Calculated properties

compound & space group & system & measured & functional & calculated band gap E$_{g}$ [eV] \\
\hline
Ag$_{2}$Al$_{2}$SSe$_{3}$ & C2 & - & - & LDA & 1.27 \\
Ag$_{2}$CaMg$_{5}$(100) surface & Immm & film thickness 7.2 Å & - & HSE06 & 0.00 \\
InLu$_{2}$Ni$_{2}$ & - & (100) slab, thickness: approx. 7 Å & - & PBEsol+DMFT & 0.00 \\
As$_{5}$Ga$_{6}$P & Cm & - & - & HSE06 & 1.60 \\
CdS$_{2}$SeTe$_{3}$Zn$_{5}$ & Cm & - & - & rSCAN & 1.26 \\
Mg2Au3Bi & P4/mmm & (110) surface, 9.4 Å film & - & HSE06 & 0.00 \\
Mg$_{3}$Zr$_{4}$(001) surface & I4/mmm & film thickness 16.9 Å & - & HSE06 & 0.00 \\
BaSrPt & P3m1 & (11-20) surface, 11.0 Å film & - & r2SCAN+D3(BJ) & 0.00 \\
Ga$_{2}$MnO$_{8}$W(100) surface & Cmmm & film thickness 9.5 Å & - & HSEsol & 0.82 \\
Nb2Ti3C5 & C2/m & (100) surface, 17.8 Å film & - & HSE06 & 0.00 \\
Cs$_{2}$I$_{6}$Th & Fm$\bar{3}$m & - & - & HSE06 & 4.03 \\
Cu$_{2}$MgS$_{4}$Si(100) surface & I$\bar{4}$2m & film thickness 8.1 Å & bulk Cu2MgS4Si (orthorhombic, Pmn21): band gap = 3.2 eV & PBEsol & 0.72 \\
AlGeLaPb & P3m1 & - & - & HSE06 & 0.00 \\
Sr4PdAu3Zn4 & Pm & - & - & r2SCAN & 0.00 \\
Hf$_{5}$Ru$_{6}$Ta(001) surface & Immm & film thickness 20.3 Å & - & r2SCAN+SOC & 0.00 \\
ordered YTe$_{0.5}$S$_{0.5}$(11$\bar{2}$0) surface & R3m & film thickness 4.0 Å & - & r2SCAN & 0.00 \\
Rh$_{3}$W(311) surface & Pm$\bar{3}$m & film thickness 10.4 Å & - & r2SCAN+SOC & 0.00 \\
Ge$_{3}$Y & Cmcm & - & - & HISS & 0.00 \\
H$_{2}$SSeY$_{2}$ & P$\bar{3}$m1 & - & - & PBEsol & 1.79 \\
C$_{4}$Ti$_{3}$W(100) surface & I4/mmm & film thickness 4.3 Å & - & HSE12s & 0.00 \\
Cl$_{6}$K$_{2}$Tc & - & (111) slab, thickness: approx. 11 Å & - & HSE06 & 0.00 \\
Ag$_{7}$Ba$_{3}$In$_{2}$ & R$\bar{3}$m & - & - & LDA & 0.00 \\
NbNiSn & F-43m & (110) surface, 8.4 Å film & - & r2SCAN+rVV10 & 0.00 \\
HfAuIn & I4/mmm & (110) surface, 7.2 Å film & - & HSE06 & 0.00 \\